{"formula": "RbHg4As3", "sg": "P4/mmm", "case": "on the lattice of CsHg4As3", "xc": "GGA-PBE", "remark": "doubtful", "mean distance from the Rb site to its 16 nearest neighbours [Å]": 4.000}